Calculated properties

Calculations on trigonal lithium magnesium aluminum fluoride LiMg2AlF8 [P312] with G₀W₀@r²SCAN, before the exciton yield a calculated G0W0 band gap without excitonic effects of 13.24 eV.
With G₀W₀@r²SCAN, before the exciton, we obtain for rhombohedral LaAlO3 [R-3c] a calculated G0W0 band gap without excitonic effects of 6.03 eV.
With G₀W₀@r²SCAN, before the exciton, we obtain for orthorhombic RbH2SBr [Pmma] a calculated G0W0 band gap without excitonic effects of 7.02 eV.
With G₀W₀@r²SCAN, before the exciton, we obtain for BeCO3 [Ama2] a calculated G0W0 band gap without excitonic effects of 10.29 eV.
Calculations on YOBr [R-3m] with G₀W₀@r²SCAN, before the exciton yield a calculated G0W0 band gap without excitonic effects of 6.23 eV.
Calculations on orthorhombic NaB2CN [Pbcm] with G₀W₀@r²SCAN, before the exciton yield a calculated G0W0 band gap without excitonic effects of 2.01 eV.
With G₀W₀@r²SCAN, before the exciton, we obtain for Li2SeO4·H2O [P21] a calculated G0W0 band gap without excitonic effects of 8.30 eV.
With G₀W₀@r²SCAN, before the exciton, we obtain for monoclinic CaP2N4 [P2_1] a calculated G0W0 band gap without excitonic effects of 6.50 eV.
With G₀W₀@r²SCAN, before the exciton, we obtain for Ca2SeCl2 [P-3m1] a calculated G0W0 band gap without excitonic effects of 5.72 eV.
With G₀W₀@r²SCAN, before the exciton, we obtain for SrBePH [P4/nmm] a calculated G0W0 band gap without excitonic effects of 2.25 eV.
Calculations on tetragonal KN3 [I4/mcm] with G₀W₀@r²SCAN, before the exciton yield a calculated G0W0 band gap without excitonic effects of 7.83 eV.
With G₀W₀@r²SCAN, before the exciton, we obtain for cubic cesium thallium chloride CsTlCl2 [Fm-3m] a calculated G0W0 band gap without excitonic effects of 6.12 eV.
With G₀W₀@r²SCAN, before the exciton, we obtain for LiSrF3 [Pm-3m] a calculated G0W0 band gap without excitonic effects of 12.03 eV.
With G₀W₀@r²SCAN, before the exciton, we obtain for tetragonal LiOH [P4/nmm] a calculated G0W0 band gap without excitonic effects of 8.30 eV.
Calculations on triclinic lithium beryllium hydride LiBeH3 [P-1] with G₀W₀@r²SCAN, before the exciton yield a calculated G0W0 band gap without excitonic effects of 7.71 eV.
With G₀W₀@r²SCAN, before the exciton, we obtain for hexagonal lithium barium phosphide LiBaP [P-6m2] a calculated G0W0 band gap without excitonic effects of 1.52 eV.
With G₀W₀@r²SCAN, before the exciton, we obtain for trigonal ZrSeS [P3m1] a calculated G0W0 band gap without excitonic effects of 1.57 eV.
With G₀W₀@r²SCAN, before the exciton, we obtain for Sr2PO3F3 [Cc] a calculated G0W0 band gap without excitonic effects of 8.86 eV.
With G₀W₀@r²SCAN, before the exciton, we obtain for rhombohedral cesium tin chloride CsSnCl3 [R3m] a calculated G0W0 band gap without excitonic effects of 2.47 eV.
Calculations on tetragonal BaHCl [P4/nmm] with G₀W₀@r²SCAN, before the exciton yield a calculated G0W0 band gap without excitonic effects of 5.75 eV.
With G₀W₀@r²SCAN, before the exciton, we obtain for Li2H2SeS [Pma2] a calculated G0W0 band gap without excitonic effects of 5.61 eV.
With G₀W₀@r²SCAN, before the exciton, we obtain for tetragonal sodium silver tantalum telluride NaAg2TaTe4 [P-42m] a calculated G0W0 band gap without excitonic effects of 2.18 eV.
Calculations on hexagonal K2ZrSiO5 [P6_3/mmc] with G₀W₀@r²SCAN, before the exciton yield a calculated G0W0 band gap without excitonic effects of 6.02 eV.
Calculations on monoclinic K3Tb(PO4)2 [P2_1/m] with G₀W₀@r²SCAN, before the exciton (remark: 4f levels left out) yield a calculated G0W0 band gap without excitonic effects of 8.55 eV.